DFT results

barium nickel fluoride [#36] by r2SCAN+rVV10 -> mass density 5.33 g/cm³, signed distance to the hull of all other phases (positive above) 6 meV per atom, cohesive energy Ec 5.06 eV/atom
CrGeO₄ [#109] by r2SCAN+U -> mass density 5.56 g/cm³, electronic DOS g(EF) 0.04 per eV per atom
K₂Be(CO₃)₂ [#15] by r2SCAN+rVV10 -> shear modulus of elasticity 17 GPa, Young's modulus of elasticity 46 GPa
InCr₂TaO₈ [#44] by r2SCAN -> largest local moment 1.80 μB, magnetisation μ0M 0.36 T, magnitude of the spin polarization at the Fermi level 100 %, E(lowest non-FM order) − E(FM) 15 meV per magnetic atom
YAgS2 [R3m] by HSE06 -> theoretical minimum direct band gap 3.34 eV
BaSrRu₂O₆ [#139] by r2SCAN -> mass density 6.91 g/cm³, signed distance to the hull of all other phases (positive above) 30 meV per atom, cohesive energy Ec 5.36 eV/atom, electronic DOS g(EF) 0.24 per eV per atom
Ag2NiO2 [C2/m] by r2SCAN+rVV10 -> enthalpy of formation -0.65 eV/atom
LiAlP2S6 [C2/c] by r2SCAN+rVV10 -> mass density 2.34 g/cm³, signed distance to the hull of all other phases (positive above) -19 meV per atom, cohesive energy Ec 3.86 eV/atom
K₂AgCuF₆ [#225] by r2SCAN -> magnetisation μ0M 0.00 T
Mg₄Nb₂O₉ [#165] by r2SCANh -> theoretical minimum direct band gap 5.08 eV, mass density 4.43 g/cm³, signed distance to the hull of all other phases (positive above) -17 meV per atom
EuIr₃Si₂ [#74] by PBE -> magnetic moment 1.10 μB/atom
LaCo2B3 [I4/mmm] by r2SCAN -> largest local moment 1.30 μB, magnetisation μ0M 0.00 T, magnitude of the spin polarization at the Fermi level 0.0 %, E(lowest non-FM order) − E(FM) -41 meV per magnetic atom
AuSiAsTe [I212121] by r2SCAN+rVV10 -> mass density 7.01 g/cm³, cohesive energy Ec 3.51 eV/atom, electronic DOS g(EF) 0.001 per eV per atom
LuSc₂Te₂Br₅ [#2] by HSE06 -> theoretical minimum direct band gap 1.29 eV
Be(BF₄)F [#36] by r2SCAN -> V/N 12.6 Å³/atom
rhombohedral BiAlO3 [R3c] by r2SCAN+rVV10 -> magnetic moment 0.00 μB/atom